Computed values

crystal  symmetry  system  theory  remark  WF [eV]
RuCo2CuAl4(100)  I4/mmm  7.9 Å thick film  HSE03  doubtful  4.9
NbMoS2Se2  Cm  ultrathin sheet, layer number N = 1  DFT (LDA)  doubtful  5.8
Ta6CrRu(100)  I4/mmm  4.5 Å thick film  DFT-PBEsol  -  4.6
IrIn3(110)  Pnma  13.9 Å thick film  DFT-PBEsol  -  4.3
MgHfNiZn(110)  F-43m  11.1 Å thick film  DFT-PBEsol  -  4.1
Ca3Zn(100)  Pnma  7.9 Å thick film  DFT-HSE06  -  2.5
MoRu2  P63/mmc  (0001) surface, 19.6 Å film  WC  -  4.9
VCr8  I4/mmm  (100) surface, 12.7 Å film  r2SCAN+rVV10  doubtful: a missing or small moment may come from starting with too little spin, or none  4.4
MgAl2B6  P6/mmm  (10-10) surface, 18.2 Å film  r2SCAN+D4  -  5.1
Cu7Zn2  -  (10-10) slab, around 12 angstroms thick, outermost copper swapped out for silver  HISS  doubtful  4.6
Fe2Zr3Si4  C2/m  (010) surface, 5.8 Å film  DFT (LDA)  doubtful  4.3
Sc4Au3Ge  R-3m  (10-10) surface, 6.8 Å film  DFT (LDA)  -  3.3